Calculated properties

Calculations on the reaction [C5H7O2]* + MoOF4 → F* + [C5H7O2]MoOF3 at a full inhibitor layer of acetylacetone (enol) (bound by Hacac + NH2* → C5H7O2* + NH3; 3.4 per nm²), less one molecule per cell, on amorphous Si₃N₄ film surface with NH₂ and NH site densities of 4.3 and 4.3 nm⁻², respectively (surface cell area 1.16 nm², p = 10 Pa) with transition-state theory on r²SCAN+rVV10 (remark: not checked against measurements; an unconfirmed saddle; its edge-sharing tetrahedra may be unusually reactive; one patch of a glass that a learned potential made; the slab has a lower form; with estimated vibrations) yield a log10 of the net turnover frequency in s⁻¹ at 250 °C, neglecting competing reactions of -11.0, a log10 of the net turnover frequency in s⁻¹ at 400 °C, neglecting competing reactions of -8.6 and a log10 of the net turnover frequency in s⁻¹ at 550 °C, neglecting competing reactions of -7.1. With transition-state theory on HSE06-D3(BJ)//r²SCAN+rVV10, we obtain for the reaction O-H* + HfCp(NMe2)3 → O-Hf(C5H5)(NMe2)2* + HNMe2 (HfCp(NMe2)3 = (cyclopentadienyl)tris(dimethylamido)hafnium) at a full inhibitor layer of butyl(dimethylamino)dimethylsilane (bound by SiMe2(nBu)(NMe2) + H* → SiC6H15* + C2H7N; 2.1 per nm²) on amorphous SiO2 with 4.1 OH per nm² (1.45 nm² cell, gas at 10 Pa) (remark: not checked against measurements; a spectator ligand has slipped on or left its metal; an unconfirmed saddle; one patch of a glass that a learned potential made; the separated products may be too high; the slab has a lower form; with estimated vibrations) a log10 of the net turnover frequency in s⁻¹ at 150 °C, neglecting competing reactions of -7.5, a log10 of the net turnover frequency in s⁻¹ at 250 °C, neglecting competing reactions of -6.9 and a log10 of the net turnover frequency in s⁻¹ at 350 °C, neglecting competing reactions of -6.5. With transition-state theory on optB88-vdW//r²SCAN+rVV10, we obtain for the reaction MoO2Cl2 → MoO2Cl* + Cl* at a full inhibitor layer of acetylacetone (enol) (bound by Hacac → C5H7O2* + ½ H2; 2.7 per nm²) on W(110) (clean surface) (surface cell area 1.48 nm², p = 10 Pa) (remark: not checked against measurements; from a constrained structure, not a true saddle; the top may be a constrained point on the way into the layer; with estimated vibrations) a log10 of the net turnover frequency in s⁻¹ at 250 °C, neglecting competing reactions of -3.7, a log10 of the net turnover frequency in s⁻¹ at 400 °C, neglecting competing reactions of -3.0 and a log10 of the net turnover frequency in s⁻¹ at 550 °C, neglecting competing reactions of -2.7. With transition-state theory on optB88-vdW//r²SCAN+rVV10, we obtain for the reaction aniline → NHPh* + H* (by N-H scission) on bare amorphous HfO2 (1.19 nm² cell, gas at 10 Pa) (remark: r2SCAN+rVV10 missed its lab check on sticking probabilities; one patch of a glass that a learned potential made; the product can fall back, so it assumes a further step that takes 1 s) a log10 of the net turnover frequency in s⁻¹ at 150 °C, neglecting competing reactions of -1.6, a log10 of the net turnover frequency in s⁻¹ at 250 °C, neglecting competing reactions of -1.2, a log10 of the net turnover frequency in s⁻¹ at 350 °C, neglecting competing reactions of -0.9 and a log10 of the net turnover frequency in s⁻¹ at 450 °C, neglecting competing reactions of -1.1.